Calculated properties

compound & symmetry & case & functional & calculated bandgap energy [eV] \\
\hline
Li$_4$UO$_5$ & I4/m & (110) facet, slab thickness = 4.7 Å & PBEsol & 2.08 \\
Ta$_5$Mo$_2$ & R$\bar{3}$m & - & HSE06 & 0.00 \\
BaAgSb & I4$_1$md & (100) facet, slab thickness = 9.4 Å & r2SCAN & 0.00 \\
K$_5$H$_3$F$_2$ & C2/m & - & vdW-DF2 & 3.86 \\